Calculated properties

## RaNiI6 (space group R-3), spin-restricted
r2SCAN+rVV10 results
ΔEf: -0.76 eV atom⁻¹

## K3BP2 (space group C2/c)
DD-RSH-CAM results
calculated DD-RSH-CAM minimum direct gap minus fundamental gap: 0.20 eV